First-principles data

1. NaPbIrH<sub>6</sub> (F-43m, cubic), Mn on the Ir site, 1 in every 4 substituted: AM05 net magnetic moment of the simulation cell (spin only) 2 μ_B, max. atomic spin moment m<sub>s</sub> 1.931 μ_B
2. LaLuTa2O8 (P2), Sn substituting for Ta (site 2 of 2), 1 in 4: PBEsol+SOC net magnetic moment of the simulation cell (spin only) 0.982 μ_B, max. atomic spin moment m<sub>s</sub> 0.248 μ_B, largest orbital moment magnitude on any atom 0.007 μ_B
3. MnGa<sub>2</sub>S<sub>3</sub>Te (P1, triclinic), Zn on the Ga site (site 1 of 2), 1 in every 10 substituted: r2SCAN net magnetic moment of the simulation cell (spin only) 24 μ_B, max. atomic spin moment m<sub>s</sub> 4.336 μ_B
4. Na<sub>3</sub>CoO<sub>2</sub> (P4<sub>2</sub>/mnm, tetragonal), Li on the Na site (11-fold site), 1 in every 24 substituted: PBEsol net magnetic moment of the simulation cell (spin only) 16 μ_B, max. atomic spin moment m<sub>s</sub> 1.646 μ_B
5. RbP<sub>2</sub>H<sub>3</sub>O<sub>6</sub> (P-1, triclinic), Se on the P site (site 2 of 2), 1 in every 4 substituted: PBEsol net magnetic moment of the simulation cell (spin only) 1 μ_B, max. atomic spin moment m<sub>s</sub> 0.211 μ_B
6. low-pressure magnesium boronitride, Ge on the N site (4-fold site), 1 in every 18 substituted: PBEsol net magnetic moment of the simulation cell (spin only) 1.001 μ_B, max. atomic spin moment m<sub>s</sub> 0.276 μ_B
7. ZnAl2O4 spinel (Fd-3m), P substituting for Zn, 1 in 8: PBEsol net magnetic moment of the simulation cell (spin only) 1 μ_B, max. atomic spin moment m<sub>s</sub> 0.299 μ_B
8. Li<sub>2</sub>BaSiTe<sub>4</sub> (I-42m, tetragonal), neutral Li on the Si site, 32-atom supercell: r²SCAN+D4 (remark: doubtful: the moment doesn't fit the electron count, so bands are partly filled on this k-mesh) net magnetic moment of the simulation cell (spin only) 2.785 μ_B, max. atomic spin moment m<sub>s</sub> 0.276 μ_B
9. InGa6AsSb6 (P1), neutral Ga vacancy (site 3 of 6), 42-atom cell: r²SCAN+D3(BJ) (remark: doubtful: the moment doesn't fit the electron count, so bands are partly filled on this k-mesh) net magnetic moment of the simulation cell (spin only) 0.777 μ_B, max. atomic spin moment m<sub>s</sub> 0.148 μ_B
10. Ni<sub>2</sub>Mo<sub>3</sub>O<sub>8</sub> (P6<sub>3</sub>mc, hexagonal), Si on the O site (next to 2 Mo and 2 Ni), 1 in every 16 substituted: LDA (remark: doubtful: the moment doesn't fit the electron count, so bands are partly filled on this k-mesh) net magnetic moment of the simulation cell (spin only) 5.741 μ_B, max. atomic spin moment m<sub>s</sub> 1.372 μ_B
11. ferrous dititanate (P-1, triclinic), neutral Ti monovacancy, 32-atom supercell: r2SCAN (remark: doubtful: two programs disagree under PBEsol) net magnetic moment of the simulation cell (spin only) 0.000 μ_B
12. CsCrSe<sub>2</sub> (R-3m, rhombohedral), P on the Se site, 1 in every 14 substituted: PBEsol net magnetic moment of the simulation cell (spin only) 20 μ_B, max. atomic spin moment m<sub>s</sub> 2.984 μ_B
13. CsFeF<sub>4</sub> (Pbcm, orthorhombic), Co on the Fe site, x_Co = 25%: PBEsol+SOC (remark: not the ground state; doubtful: the moment doesn't fit the electron count, so bands are partly filled on this k-mesh) net magnetic moment of the simulation cell (spin only) 18.58 μ_B, max. atomic spin moment m<sub>s</sub> 4.125 μ_B, largest orbital moment magnitude on any atom 0.149 μ_B
14. molybdic oxide-II (P2<sub>1</sub>/m, monoclinic), Si on the Mo site, 1 in every 8 substituted: optB88-vdW net magnetic moment of the simulation cell (spin only) 2 μ_B, max. atomic spin moment m<sub>s</sub> 1.161 μ_B
15. Na<sub>3</sub>NpO<sub>4</sub> (Fmmm, orthorhombic): PBEsol net magnetic moment of the simulation cell (spin only) 8 μ_B, max. atomic spin moment m<sub>s</sub> 1.666 μ_B
16. ordered Sn<sub>0.0625</sub>Ge<sub>0.125</sub>Si<sub>0.8125</sub> (P-42m, tetragonal), In on the Ge site (site 1 of 2), 1 in every 4 substituted: PBEsol (remark: doubtful) net magnetic moment of the simulation cell (spin only) 0.236 μ_B, max. atomic spin moment m<sub>s</sub> 0.020 μ_B
17. NbBr<sub>2</sub>I<sub>2</sub> (Immm, orthorhombic), Se on the I site (site 1 of 2), 1 in every 16 substituted: LDA net magnetic moment of the simulation cell (spin only) 0.999 μ_B, max. atomic spin moment m<sub>s</sub> 0.295 μ_B
18. Ca<sub>3</sub>Ga<sub>3</sub>Si<sub>2</sub>TaO<sub>14</sub> (P321, trigonal), N on the O site (next to 1 Ga and 1 Si), 1 in every 28 substituted: r²SCAN+D3(BJ) net magnetic moment of the simulation cell (spin only) 1 μ_B, max. atomic spin moment m<sub>s</sub> 0.606 μ_B
19. BeCu<sub>2</sub>Br<sub>4</sub> (I-42m, tetragonal), S on the Br site, 1 in every 20 substituted: PBEsol (remark: doubtful: the moment doesn't fit the electron count, so bands are partly filled on this k-mesh) net magnetic moment of the simulation cell (spin only) 0.871 μ_B, max. atomic spin moment m<sub>s</sub> 0.162 μ_B
20. KNaMg<sub>2</sub>P<sub>2</sub> (P4mm, tetragonal), Te on the P site (site 2 of 2), 1 in every 8 substituted: r²SCAN+D4 (remark: doubtful: the moment doesn't fit the electron count, so bands are partly filled on this k-mesh) net magnetic moment of the simulation cell (spin only) 0.852 μ_B, max. atomic spin moment m<sub>s</sub> 0.061 μ_B
21. Rb2As3 (Fmmm), neutral Rb vacancy (10-fold site), 30-atom cell: PBEsol (remark: doubtful) net magnetic moment of the simulation cell (spin only) 0.276 μ_B, max. atomic spin moment m<sub>s</sub> 0.021 μ_B
22. nickel(II) metavanadate (Amm2, orthorhombic), W on the vanadium site (7-fold site), 1 in every 8 substituted: PBEsol net magnetic moment of the simulation cell (spin only) 7 μ_B, max. atomic spin moment m<sub>s</sub> 1.455 μ_B
23. TaWV<sub>2</sub>S<sub>8</sub> (Pmm2, orthorhombic), Al on the vanadium site (site 1 of 2), 1 in every 4 substituted: rVV10 (remark: doubtful) net magnetic moment of the simulation cell (spin only) 0.554 μ_B
24. CsRb<sub>2</sub>YI<sub>6</sub> (R3, rhombohedral), Te on the I site (site 1 of 2), 1 in every 18 substituted: PBEsol net magnetic moment of the simulation cell (spin only) 1 μ_B, max. atomic spin moment m<sub>s</sub> 0.485 μ_B
25. Y<sub>2</sub>MnZrS<sub>6</sub> (R3, rhombohedral), neutral native S interstitial, 30-atom supercell: N12 net magnetic moment of the simulation cell (spin only) 15 μ_B, max. atomic spin moment m<sub>s</sub> 4.222 μ_B
26. AlBNP (P3m1), Si substituting for B, 1 in 9: SCAN (remark: doubtful) net magnetic moment of the simulation cell (spin only) 0.245 μ_B, max. atomic spin moment m<sub>s</sub> 0.008 μ_B
27. β-V2O5 (P21/m), Se substituting for V (4-fold site), 1 in 8: PBEsol net magnetic moment of the simulation cell (spin only) 0.997 μ_B, max. atomic spin moment m<sub>s</sub> 0.145 μ_B
28. chalcopyrite silver aluminum ditelluride, Mo on the Ag site, 1 in every 8 substituted: TM net magnetic moment of the simulation cell (spin only) 5 μ_B, max. atomic spin moment m<sub>s</sub> 3.363 μ_B
29. K3NaCu2As2 (Pm), neutral As vacancy (9-fold site), 32-atom cell: SOGGA11 (remark: doubtful) net magnetic moment of the simulation cell (spin only) 0.233 μ_B, max. atomic spin moment m<sub>s</sub> 0.007 μ_B
30. ordered Mg<sub>0.5</sub>Hg<sub>0.5</sub>Se (P1, triclinic), Au on the Hg site (site 2 of 2), x_Au = 12.5%: r2SCAN net magnetic moment of the simulation cell (spin only) 1 μ_B, max. atomic spin moment m<sub>s</sub> 0.287 μ_B
31. Cd5HgS2Se4 (P3), Sb substituting for S (next to 3 Cd and 1 Hg), 16.7% Sb: PBEsol+D3 (remark: doubtful: the moment doesn't fit the electron count, so bands are partly filled on this k-mesh) net magnetic moment of the simulation cell (spin only) 0.520 μ_B, max. atomic spin moment m<sub>s</sub> 0.198 μ_B
32. CdI2-type silicon(IV) sulfide, Cu on the Si site, 1 in every 9 substituted: r²SCAN+D3(BJ) (remark: doubtful: the moment doesn't fit the electron count, so bands are partly filled on this k-mesh) net magnetic moment of the simulation cell (spin only) 0.594 μ_B, max. atomic spin moment m<sub>s</sub> 0.182 μ_B